DFT results

With transition-state theory on ωB97M-V//PBE0-D3(BJ), we obtain for the gas-phase reaction Rh(hfac)3 + H2 → RhH(hfac)2 + Hhfac (hfac: hexafluoroacetylacetonato) (remark: not checked against measurements; oxidative addition wasn't searched) a log10 of the pseudo-first-order rate constant in s⁻¹ at 100 Pa of co-reactant and 200 °C of -11.2, a log10 of the pseudo-first-order rate constant in s⁻¹ at 100 Pa of co-reactant and 300 °C of -8.2 and a log10 of the pseudo-first-order rate constant in s⁻¹ at 100 Pa of co-reactant and 400 °C of -6.2.
With r2SCAN+rVV10, we obtain for the reaction MoOF4 → MoOF3* + F* at a full inhibitor layer of butanethiol (bound by BuSH → C4H9S* + ½ H2; 5.9 per nm²), less one molecule per cell, on clean Mo(110) (1.54 nm² of surface per supercell) (remark: the inhibitors move aside, over an unknown barrier) a shorter active Mo-F distance in the transition state of 2.20 Å, a TS Mo···F distance, longer reacting contact of 2.55 Å and a Mo–Mo distance at the reaction center in the transition-state structure of 2.53 Å.